DFT results

| compound | symmetry | system | theory | direction-averaged surface stress (tensile positive) [N/m] |
|---|---|---|---|---|
| Te2SeO7 | Pmn21 | (110) surface, ending in O over O and O | r2SCAN+rVV10 | 0.3 |
| Ca3CrN3 | Cmcm | (110) surface, ending in Ca over N and Ca | r²SCAN | -0.2 |
| cuprite Cu2O (111) surface | - | top layer O, then 4 Cu | r²SCAN | 1.2 |
| Ca3Ru2O7 (001) surface | P2/c, no. 13 | top layer O (out of CaO), then Ca (out of CaO), O, RuO, CaO, RuO, O, CaO, CaO and O | r²SCAN | 0.6 |
| Ti3Sn (010) surface | Cmcm, no. 63 | top layer Ti, then Sn | r²SCAN | 1.0 |
| BaMgGe (100) surface | P4/nmm, no. 129 | top layer BaMgGe, then BaMgGe | r²SCAN | 0.3 |
| PrCoSb2 (101) surface | P4/nmm, no. 129 | top layer Sb, then CoSb | r²SCAN | 0.8 |
| AlTi4N3 MAX phase (10-10) surface | - | top layer AlTi2N2, then Ti4N2 | r²SCAN | 0.4 |